{"formula": "LiSc(CN2)2", "sg": "Pbcn", "xc": "r2SCAN+rVV10", "formation energy from the elements [eV per atom]": -0.89}
{"formula": "EuYIn", "sg": "P63/mmc", "case": "(11-24) surface", "xc": "r²SCAN", "surface energy γ [J/m^2]": 0.88}
{"formula": "Zr2CoNi intermetallic", "sg": "Amm2", "xc": "r²SCAN", "largest local moment [μ_B]": 0.89, "saturation magnetization [T]": 0.00, "abs(P(EF)) [%]": 0.00, "energy gain of the FM state over the most stable alternative spin configuration [meV per magnetic atom]": -9}
{"formula": "Ag2ZnGaF7", "sg": "Imma", "xc": "r²SCAN", "magnetization M [Bohr magnetons per atom]": 0.00}
{"formula": "collinsite (Ca2Mg(PO4)2·2H2O)", "xc": "r²SCAN", "bulk modulus B0 [GPa]": 88}
{"formula": "Tl2HgSnTe4 (thallium mercury tin telluride)", "sg": "I-42m", "xc": "HSE06 with spin-orbit coupling where it matters, averaged at 300 K, over all directions", "avg. mh* at the HSE06 level [m_0]": 0.52}
{"formula": "GaAl2P3 (gallium aluminum phosphide)", "sg": "Cc", "xc": "HSE", "calculated band gap Eg [eV]": 2.28}
{"formula": "Cd2InSb5", "sg": "C2/m", "case": "(10-1) surface", "xc": "r2SCAN+rVV10", "surface energy γ [J/m^2]": 0.41}
{"formula": "CrRh6Ga5 intermetallic", "sg": "Cmmm", "xc": "r²SCAN", "ΔE for the lowest-energy site swap of two unlike atoms [eV]": -0.06}
{"formula": "SrRu2O8", "sg": "R-3", "xc": "r²SCAN", "magnetization M [Bohr magnetons per atom]": 0.18}
{"formula": "NbO2 (niobium oxide)", "sg": "P21/c", "xc": "r²SCAN", "magnetization M [Bohr magnetons per atom]": 0.00}
{"formula": "Hf2Ti3Ga4 intermetallic", "sg": "Cmcm", "case": "(010)-oriented surface", "xc": "r²SCAN", "surface energy γ [J/m^2]": 1.93}
{"formula": "La4FeSi5O18", "sg": "Pm", "xc": "r²SCAN", "modulus of rigidity [GPa]": 29, "elastic modulus (E) [GPa]": 74}
{"formula": "Ag40GaSb7S32", "sg": "Cm", "xc": "r2SCANh", "formation energy from the elements [eV per atom]": -0.22}
{"formula": "Mg2MnF6", "sg": "P-31m", "xc": "r2SCAN+U", "crystal density [g/cm^3]": 3.49, "ΔE vs. competing phases [meV per atom]": 23}
{"formula": "FeCo4Al3 intermetallic", "sg": "Im-3m", "case": "elements: metals", "xc": "r²SCAN", "ΔE for the lowest-energy site swap of two unlike atoms [eV]": 0.07}